{"formula": "Ca2NbMoO6", "sg": "C2/m, no. 12", "xc": "r2SCAN+U", "hole effective mass at 12° from the a* axis [m_e]": 2.3, "effective hole mass parallel to b [m_e]": 5.8, "valence-band hole effective mass at an angle of 12° to c [m_e]": 6.3}
{"formula": "PrBr3", "sg": "P63/m", "xc": "r2SCAN+rVV10", "hole effective mass in the ab plane [m_e]": 3.5, "mh* along c [m_e]": 1.5}
{"formula": "BaC2S2O6F6", "sg": "C2/c", "xc": "r2SCAN+rVV10", "mh* along c [m_e]": 3.1}
{"formula": "Cs2TlF5", "sg": "C2/m, no. 12", "xc": "r2SCAN", "hole effective mass at 14° from the a* axis [m_e]": 32, "effective hole mass parallel to b [m_e]": 33}
{"formula": "barium hexafluorostannate (BaSnF6)", "sg": "R-3, no. 148", "xc": "r2SCAN", "hole effective mass in the ab plane [m_e]": 14, "mh* along c [m_e]": 30}
{"formula": "Li5InO4", "sg": "P2/m, no. 10", "xc": "r2SCAN", "m*h (14° off [101]) [m_e]": 1.4, "m*h (12° off [10−1]) [m_e]": 2.4, "effective hole mass parallel to b [m_e]": 3.4}
{"formula": "MgFe3Cr8O16", "sg": "P-4m2, no. 115", "xc": "r2SCAN+U", "hole effective mass in the ab plane [m_e]": 8.7, "mh* along c [m_e]": 32}
{"formula": "silver niobate (AgNbO3)", "sg": "Cmcm, no. 63", "xc": "r2SCAN", "mh* along c [m_e]": 1.4, "effective hole mass parallel to b [m_e]": 1.7, "mh* along a [m_e]": 2.4}
{"formula": "La2MgMnSe5", "sg": "Cmc21, no. 36", "xc": "r2SCAN", "effective hole mass parallel to b [m_e]": 1.2, "mh* along c [m_e]": 2.5, "mh* along a [m_e]": 3.4}
{"formula": "AgNi2IO6", "sg": "R3", "xc": "r2SCAN+U", "hole effective mass in the ab plane [m_e]": 6.6, "mh* along c [m_e]": 11}
{"formula": "AgRhGeS4", "sg": "Imma, no. 74", "xc": "r2SCAN", "effective hole mass parallel to b [m_e]": 0.39, "mh* along c [m_e]": 1.4, "mh* along a [m_e]": 2.9}
{"formula": "KLiI2", "sg": "Cmcm, no. 63", "xc": "r2SCAN+rVV10", "mh* along c [m_e]": 0.49, "effective hole mass parallel to b [m_e]": 2.9, "mh* along a [m_e]": 7.0}
{"formula": "Cs2AgP2O7", "sg": "Cc, no. 9", "xc": "r2SCAN", "valence-band hole effective mass at an angle of 6° to the reciprocal axis c* [m_e]": 3.2, "m* of holes at 6° from the a-axis [m_e]": 16}
{"formula": "La3Al2MoO9", "sg": "P-3m1, no. 164", "xc": "r2SCAN+U", "hole effective mass in the ab plane [m_e]": 2.6}
{"formula": "K3Hg2SbO6", "sg": "C2/m, no. 12", "xc": "r2SCAN", "mh* along a [m_e]": 1.4, "effective hole mass parallel to b [m_e]": 2.8, "hole effective mass perpendicular to the ab plane [m_e]": 4.2}
{"formula": "rubidium hexafluorocobaltate(III) (Rb3CoF6)", "sg": "P-1, no. 2", "xc": "r2SCAN+U", "mh* along c [m_e]": 32}